Simulation summary

ωB97M-V//ωB97X-D3(BJ) predicts that the gas-phase dissociative ionization e⁻ + S(NHMe)(NEtMe) → S(NHMe) + NEtMe⁺ (rearranged) + 2 e⁻ (remark: not checked against measurements) has a 0 K thermochemical threshold energy of 7.30 eV.
r2SCAN gives a Cl interstitial (Clᵢ) in Au (space group Fm3̄m) (competing low-energy geometry, Cl–Au coordination number 6, d(Cl–nearest ideal Au site) = 2.06 Å) a shortest Cl-Au interatomic distance of 2.55 Å.
PBEsol on r2SCAN geometries predicts that Au migration by the vacancy mechanism in Nb4N3 (space group I4/mmm) (on Nb's site, paired with a vacancy of Nb, rich limits set by the pure elements or spontaneous vacancies, ignoring other compounds) (remark: the same calculation in r2SCAN missed its lab check; diffusion in real samples may be far faster) has an activation energy of diffusion with equilibrium vacancies, Nb-rich of 5.27 eV and an activation energy of diffusion with equilibrium vacancies, N-rich of 3.24 eV.
r2SCAN + T-matrix predicts that a B atom occupying a Si lattice site (B_Si) in zincblende Ge₀.₅Si₀.₅ (space group F4̄3m) (ordered approximant, net defect charge -1 e) (remark: not checked against measurements; the real, disordered material conducts heat much less well) has a lowest resonance frequency in phonon scattering from the phase shifts, including broad resonances of 4.8 THz.
r2SCAN gives Hf at the Σ17 (530)[001] symmetric tilt grain boundary in bcc Mo (substituting on the most compressed Mo site, one solute atom per 0.87 nm²) (remark: this method missed its lab check) an energy change on moving the solute from a substitutional site in bulk Mo to the segregation site of 0.45 eV.
r2SCAN gives an O atom (bonded to 1 In and 3 Zn; 3.26 Å from the defect) at an O vacancy (charge 0; the missing O was bonded to 4 Zn; nearest metals Zn at 1.6 Å, Zn at 1.7 Å, Zn at 1.8 Å, Zn at 2.5 Å and In at 3.0 Å) in amorphous oxide of In and Zn in the atomic ratio 1:5 (remark: not checked against measurements; a learned potential made the glass; it may ionize in a larger cell; with the core hole its sign may differ) an O 1s binding energy shift without final-state effects, relative to the O average in the defect-free film of -0.15 eV and an initial-state ΔBE(O 1s) vs. the same atom without the defect of -0.12 eV.
HSE06 ΔSCF on r2SCAN geometries predicts that an O atom (neighbours Ga at 1.94 Å (which has 4 O), Ga at 1.95 Å (4 O), Ga at 2.17 Å (5 O), In at 2.25 Å (5 O)) in amorphous oxide of In and Ga in the atomic ratio 1:1 (defect-free quenched configuration #8) (remark: not checked against measurements; a learned potential made the glass) has a ΔBE(O 1s) relative to the O mean in the defect-free film of 0.83 eV.
HSE06-D3(BJ)//r2SCAN+rVV10 gives the reaction O-H* + Hf(NEtMe)4 → O-Hf(NEtMe)3* + HNEtMe (first ligand exchange) on non-crystalline Ta₂O₅ bearing 4.7 surface OH groups per nm² (lateral cell size 1.27 nm²) (remark: one patch of a glass that a learned potential made) a calculated electronic gap of the thin slab model with its surface states prior to the reaction step of 4.80 eV, a vacuum-aligned highest occupied eigenvalue of the initial slab of -7.41 eV, an E_LUMO − E_vac of the slab before reaction of -2.61 eV, a calculated HOMO–LUMO gap of the thin slab after reaction (including surface states, any gaseous by-product removed) of 2.24 eV, a highest occupied level of the slab relative to the vacuum level after the reaction and removal of any gaseous product of -5.28 eV and an E_LUMO − E_vac of the slab after reaction, with any gaseous byproduct removed of -3.04 eV.
harmonic transition-state theory on RPBE//rev-vdW-DF2 gives the reaction CoCp(CO)2* → CoCp(CO)* + CO* on Co/Si-terminated CoSi(100) precovered with 5.1 CH3 per nm² (lateral cell area: 1.56 nm²) (remark: may be too fast, as any rise to the separated fragments isn't counted) a log10 of the reactive uptake coefficient at 300 °C, excluding site blocking by the layer of -18.2.
r2SCAN+rVV10 gives the band of the O-H stretch of OH bonded to Si (one mode per cell) at the reacting site before the step Hf-O-H* + HfCl4 → Hf-O-HfCl3* + HCl (earlier: HfCl4 binds at O-H and loses Cl as HCl, then H2O replaces the grafted group's Cl with OH, releasing HCl (three times)) on hydroxylated (101) face of α-cristobalite SiO₂ with 4.9 OH nm⁻² present as single silanols (A_cell = 1.6 nm²) (remark: not checked against measurements) an IR intensity per cell with the field normal to the surface of 7.2 km/mol.
HSE06 gives a defect pair of a La atom occupying an Al lattice site and a F atom occupying an O lattice site (La_Al–F_O) in α-Al₂O₃ (lowest-energy configuration for each charge state) (remark: not checked against measurements) a shift of the defect formation energy on -1.5% hydrostatic volume change, q = +1, Fermi level pinned at the valence band maximum of 467 meV, a shift of the defect formation energy on +1.5% hydrostatic volume change, q = +1, Fermi level pinned at the valence band maximum of -458 meV, a ΔE_form (-2% biaxial strain, (001) plane, q = +1, EF at VBM) of 1351 meV, a ΔE_form (+2% biaxial strain, (001) plane, q = +1, EF at VBM) of -1064 meV, a strain-induced shift in formation energy for the lowest-energy defect orientation, uniaxial stress along [100], -1% strain, q = +1, EF = E_VBM of 218 meV and a strain-induced shift in formation energy for the lowest-energy defect orientation, uniaxial stress along [100], +1% strain, q = +1, EF = E_VBM of -203 meV.
r2SCAN+rVV10 gives Ta/N co-substituted polar orthorhombic ZrO₂, Ta at 6.25% of the cation sublattice and N at 3.12% of the anion sublattice (unstressed, disorder represented by a single Zr₃₀Ta₂O₆₂N₂ quasirandom cell) an average polar anion displacement relative to the fluorite structure of 0.283 Å.
r2SCAN predicts that an O atom (bonded to 3 Zn; 2.77 Å from the defect) at an O vacancy holding one H (charge -1; as H on metal; the missing O was bonded to 1 Ga and 3 Zn; nearest metals Zn at 1.5 Å, Ga at 1.7 Å, Zn at 2.0 Å, Zn at 2.3 Å and Ga at 3.5 Å) in a-InGaZnO (In:Ga:Zn = 1:3:6) (remark: not checked against measurements; a learned potential made the glass; metals trap two of the electrons, and in HSE06 such forms are almost never as stable as charge +1; without the cell's charged background, about 0.2 eV higher per unit of positive charge; with the core hole its sign may differ) has an O 1s binding energy shift without final-state effects, relative to the O average in the defect-free film of -0.67 eV and an initial-state ΔBE(O 1s) vs. the same atom without the defect of -0.07 eV.
PBEsol ΔSCF on r2SCAN+rVV10 geometries gives a Cl atom (in Cl4Ta; bonded to Ta, and to Pt of the surface; one of 2 alike) of the adsorbed product of the step TaCl5 → TaCl4* + Cl* on adsorbate-free Pt(111) (coverage 0.94 × 10¹⁴ cm⁻²) (remark: its lab check passed, but had no case like this; the program warned about the relaxation's electronic state; the product may have lower forms) a Cl 2p3/2 BE (vs. EF, one-point calibration to experiment) of 198.03 eV.
rev-vdW-DF2//r2SCAN+rVV10 predicts that the removal of one surface atom as TiO2(g) on reconstructed C54 TiSi₂(001) slab with 7.7 O per nm² adsorbed (A = 1.57 nm² per surface cell) (remark: not checked against measurements; a rebuilt layer, which a real surface needn't reach; an upper bound) has a removal energy at the easiest site found, with any ligands taken from the surface of 6.60 eV.
HSE06-D3(BJ)//r2SCAN+rVV10 gives the ligand transfer F* + SiHCl(CH3)2 → Cl* + SiHF(CH3)2, which hands Cl to the added Zn atom (originally bonded to 5 F) on ZnF₂(110) surface with one added formula unit of ZnF₂ (A = 1.65 nm² per surface cell) (remark: r2SCAN+rVV10 missed its lab check on barriers) a forward activation barrier starting from the adsorbed reactant of 0.53 eV, a transition-state energy relative to the separated reactants of -0.52 eV and an activation energy of the reverse reaction, measured from the adsorbed products of 1.02 eV.